Simulation summary

Formula; Symmetry; System; Method; Remark; Result
Zr2ZnAl3; P63/mmc; -; r2SCAN meta-GGA; -; DOS near EF (about ±0.4 eV) 0.515 states/eV per atom
Fe2Co3Sn; P-3m1; -; HSE06 hybrid DFT; -; lowest q = 0 optical phonon frequency ν_opt (minus sign if imaginary) 162.1 1/cm
Pd3In; Pm-3m; +1.5% biaxial strain in the (111) plane; r2SCAN meta-GGA; -; "unit-cell edge length a 4.021 Å; volumetric mass density 11.09 g/cm^3; average nearest-neighbor distance ⟨dNN⟩ 2.817 Å; minimum distance from In to its nearest neighbors 2.817 Å; distance from In to its farthest first-shell neighbor 2.870 Å; lattice strain perpendicular to the (111) planes -1.351 %"
KMg4SbBi2; P4/mmm; -; DFT-LDA; -; calculated electronic band gap 0.59 eV
Ba2LaS3; P-3m1; keeping the Ca2LaS3 lattice; HSE06 hybrid DFT; -; DOS near EF (about ±0.2 eV) 0.217 states/eV per atom
InGaAsSb; P3m1; -; SCAN+rVV10; -; DOS near EF (about ±0.2 eV) 0.087 states/eV per atom
TaAu; P4/mmm; on the lattice of TaPt; HISS; without LO-TO splitting; highest Γ-point phonon frequency 184 1/cm
AgHg2InSe3S; Cm; -; r2SCAN+SOC; -; excess enthalpy over a mechanical mixture of I-42m AgHg2InS4 and I-42m AgHg2InSe4 1.690 meV/atom
Mg2SiO4; P-3m1; +3% equibiaxial strain in (0001), other strain components zero; r2SCAN+D3(BJ)-ATM; -; "ΔE vs. the undeformed cell 14.78 meV/atom; mean in-plane stress σ∥ (positive = tensile) 7.120 GPa"
Cd2HfSnO6; R3; -; QSGW; -; calculated electronic band gap 4.45 eV
MgGa2Se3Te; P1; -; PBEsol+D3(BJ); doubtful: it includes the strain energy of another functional's geometry; formation enthalpy -0.62 eV/atom
Ti2PdAl8; P4/mmm; -; SCAN; -; DOS near EF (about ±0.4 eV) 0.459 states/eV per atom